First-principles data

When the (112̄0) surface plane of As₂Be₂Mg (P3̄m1) (3.8 Å film) is calculated with HSE06@PBE, the ionization potential is 5.67 eV.

We ran PET-OMAD-S (machine-learned potential) on CuHfN₂Rb (P4̄m2) and found that its volume per atom is 18.0 Å^3/atom.

When the (001) surface plane of Bi₂Ca (Cmcm) (9.0 Å film) is calculated with PBEsol, the work function Φ is 3.61 eV.

We ran PBEsol on the (101) surface plane of In (I4/mmm) (16.2 Å film) and found that its specific surface energy is 0.41 J m-2. Experimentally, In (I4/mmm) has a mean surface energy of 0.674 J/m² (high temperature, near melting point).

We ran PBEsol on a Zn_Ga center in GaTi₂ (P6₃/mmc) (1 in 12) and found that its D(E) averaged from about 0.4 eV below to about 0.4 eV above EF is 1.096 states/eV per atom.

When the (100) surface plane of orthorhombic N₂SiZn (7.9 Å film) is calculated with PBEsol, the mean NN distance is 1.747 angstrom, the geometric slab thickness excluding atomic radii is 6.359 angstrom and the minimum nearest-neighbour distance is 1.646 angstrom.

When As₃In₄P (P4̄3m) is calculated with GFN1-xTB (tight binding), the volume per atom is 27.7 Å^3/atom.

We ran PBEsol on the (112̄0) surface plane of HgK₄P₂ (R3̄m) (8.4 Å film) and found that its calculated minimum direct energy gap is 0.405 eV.

When AsNbV₂ (Ama2) is calculated with PET-OMAD-S (machine-learned potential), the incompressibility is 178 GPa.

When L10 AuPd is calculated with PBEsol, the crystal density is 16.04 g/cc, the mean NN distance is 2.810 angstrom, the Pd–neighbour distance averaged over the 12 closest atoms is 2.811 angstrom and the Au–neighbour distance averaged over the 12 closest atoms is 2.811 angstrom.

When a neutral Vac_Te center (next to 3 Cr) in CrMoTe₄ (P6̄m2) (24-atom cell, from the pure elements) is calculated with MACE-MPA-0 (machine-learned potential) (remark: doubtful: it includes the strain energy of another functional's geometry), the formation energy is 0.46 eV.

We ran PBEsol on the (001) surface plane of rock-salt AgCl (Fm3̄m) (16.3 Å film) and found that its electron affinity is 4.55 eV. As measured, AgCl (Fm-3m) has an electron affinity of 3 eV.